{"formula": "cubic Li6NBr3", "sg": "Fm-3m, No. 225", "xc": "r²SCAN shifted to the HSE06 gap", "threshold energy for direct absorption of 10 per micrometer [eV]": 4.11, "direct absorption coefficient at 589 nm [per μm]": 0.00, "ideal solar conversion efficiency of a 0.5 micron thick PV cell without phonon-assisted absorption [%]": 1.1}
{"formula": "cubic Rb2AgLuCl6", "sg": "Fm-3m, No. 225", "xc": "r²SCAN+rVV10 shifted to the HSE06 gap", "threshold energy for direct absorption of 10 per micrometer [eV]": 5.96, "direct absorption coefficient at 589 nm [per μm]": 0.00, "ideal solar conversion efficiency of a 0.5 micron thick PV cell without phonon-assisted absorption [%]": 0.0}
{"formula": "triclinic C16H12N4O2S", "sg": "P-1, No. 2", "xc": "r²SCAN+rVV10 shifted to the HSE06 gap", "threshold energy for direct absorption of 10 per micrometer [eV]": 1.31, "ideal solar conversion efficiency of a 0.5 micron thick PV cell without phonon-assisted absorption [%]": 28.7}
{"formula": "CGGG garnet", "xc": "r²SCAN shifted to the HSE06 gap", "threshold energy for direct absorption of 10 per micrometer [eV]": 5.99, "direct absorption coefficient at 589 nm [per μm]": 0.00, "ideal solar conversion efficiency of a 0.5 micron thick PV cell without phonon-assisted absorption [%]": 0.0}
{"formula": "pyrochlore scandium pyrosilicate", "xc": "r²SCAN shifted to the HSE06 gap", "threshold energy for direct absorption of 10 per micrometer [eV]": 6.38, "direct absorption coefficient at 589 nm [per μm]": 0.00, "ideal solar conversion efficiency of a 0.5 micron thick PV cell without phonon-assisted absorption [%]": 0.0}
{"formula": "cubic Cs2HgSiF6", "sg": "Fm-3m, No. 225", "xc": "r²SCAN shifted to the HSE06 gap", "threshold energy for direct absorption of 10 per micrometer [eV]": 5.72, "direct absorption coefficient at 589 nm [per μm]": 0.00, "ideal solar conversion efficiency of a 0.5 micron thick PV cell without phonon-assisted absorption [%]": 0.0}
{"formula": "CsTaBr6", "sg": "F-43m", "xc": "r²SCAN+rVV10 shifted to the HSE06 gap", "threshold energy for direct absorption of 10 per micrometer [eV]": 3.33, "direct absorption coefficient at 589 nm [per μm]": 0.00, "ideal solar conversion efficiency of a 0.5 micron thick PV cell without phonon-assisted absorption [%]": 4.5}
{"formula": "MgFeCr4O8", "sg": "Cm", "xc": "r²SCAN+U shifted to the HSE06 gap", "threshold energy for direct absorption of 10 per micrometer [eV]": 4.46, "direct absorption coefficient at 589 nm [per μm]": 0.00, "ideal solar conversion efficiency of a 0.5 micron thick PV cell without phonon-assisted absorption [%]": 6.0}
{"formula": "Cs2PbCdF6", "sg": "Fm-3m", "xc": "r²SCAN shifted to the HSE06 gap", "threshold energy for direct absorption of 10 per micrometer [eV]": 5.98, "direct absorption coefficient at 589 nm [per μm]": 0.00, "ideal solar conversion efficiency of a 0.5 micron thick PV cell without phonon-assisted absorption [%]": 0.0}
{"formula": "cubic Fr2PoCl6", "sg": "Fm-3m, No. 225", "xc": "r²SCAN+rVV10 shifted to the HSE06 gap", "threshold energy for direct absorption of 10 per micrometer [eV]": 4.37, "direct absorption coefficient at 589 nm [per μm]": 0.00, "ideal solar conversion efficiency of a 0.5 micron thick PV cell without phonon-assisted absorption [%]": 0.0}
{"formula": "cubic Zn2Ti3O8", "sg": "P4332, No. 212", "xc": "r²SCAN shifted to the HSE06 gap", "threshold energy for direct absorption of 10 per micrometer [eV]": 5.06, "direct absorption coefficient at 589 nm [per μm]": 0.00, "ideal solar conversion efficiency of a 0.5 micron thick PV cell without phonon-assisted absorption [%]": 0.0}
{"formula": "cubic Mg4B6O13", "sg": "I-43m, No. 217", "xc": "r²SCAN shifted to the HSE06 gap", "threshold energy for direct absorption of 10 per micrometer [eV]": 7.65, "direct absorption coefficient at 589 nm [per μm]": 0.00, "ideal solar conversion efficiency of a 0.5 micron thick PV cell without phonon-assisted absorption [%]": 0.0}